## Ta (space group Im-3m, No. 229), biaxial tension, ε<sub>xx</sub> = ε<sub>yy</sub>, σ<sub>zz</sub> = 0, z ⊥ (110)
r2SCAN meta-GGA results
distance between the Ta-Ta neighbours that the load stretches most (at 0% biaxial strain): 3.303 Å
distance between the Ta-Ta neighbours that the load stretches most (at 0.8% biaxial strain): 3.329 Å
distance between the Ta-Ta neighbours that the load stretches most (at 2% biaxial strain): 3.369 Å
distance between the Ta-Ta neighbours that the load stretches most (at 4% biaxial strain): 3.435 Å
distance between the Ta-Ta neighbours that the load stretches most (at 6% biaxial strain): 3.501 Å